{"formula": "CaYAgIn", "sg": "F-43m", "case": "neutral yttrium on the calcium site, 32-atom supercell", "xc": "DFT-r2SCAN", "density of electronic states g(E) within roughly 0.4 eV on either side of the Fermi level [states/eV per atom]": 0.490}
{"formula": "AlNbC2", "sg": "R-3m", "case": "(11-20) surface, 4.7 Å film", "xc": "WC", "remark": "doubtful: it includes the strain energy of another functional's geometry", "surface energy γ [J m-2]": 3.10}
{"formula": "Sr3CaO4", "sg": "Cmmm", "case": "Cd substituting for Ca, 1 in 4", "xc": "DSH", "theoretical largest energy gap near the Fermi level [eV]": 6.132, "theoretical ε(lowest unoccupied) − ε(highest occupied) [eV]": 6.132}
{"formula": "Ti3AlO(110) slab", "sg": "Cmcm", "case": "8.7 Å thick film", "xc": "MS-B86bl", "density of electronic states g(E) within roughly 0.2 eV on either side of the Fermi level [states/eV per atom]": 0.896}
{"formula": "TiAl3-type Pd3In", "case": "calcium substituting for palladium (site 2 of 2), sublattice concentration 1/24", "xc": "DFT-HSE06", "energy of substitution [eV]": -0.13}
{"formula": "Al4GaN3As2", "sg": "P1", "xc": "DFT-PBEsol", "formation energy per atom [eV atom⁻¹]": -0.71}
{"formula": "In5GaP3As3", "sg": "Pm", "case": "neutral In vacancy (site 4 of 5), 24-atom cell, from the pure elements", "xc": "PET-OMAD-S (machine-learned potential)", "defect formation enthalpy ΔHf [eV]": 3.83}
{"formula": "LaY2In6", "sg": "P6/mmm", "case": "neutral Y vacancy, 27-atom cell, from the pure elements", "xc": "PET-OMat-S (machine-learned potential)", "defect formation enthalpy ΔHf [eV]": 1.83}
{"formula": "Sc6Al2O", "sg": "Fm-3m", "case": "selenium substituting for oxygen, sublattice concentration 1/4", "xc": "DFT-r2SCAN", "energy of substitution [eV]": 4.92}
{"formula": "monazite-type calcium selenate", "sg": "P21/c", "case": "nitrogen substituting for oxygen (site 4 of 4), sublattice concentration 1/16", "xc": "DFT-PBEsol", "energy of substitution [eV]": 4.77}
{"formula": "silicon ditelluride (SiTe2)", "sg": "P21/c", "xc": "HSE03", "theoretical band-gap energy [eV]": 1.41}
{"formula": "Ta2NbN3", "sg": "P-6", "case": "zirconium substituting for tantalum (3-fold site), sublattice concentration 1/12", "xc": "PET-OMat-S (machine-learned potential)", "energy of substitution [eV]": -0.64}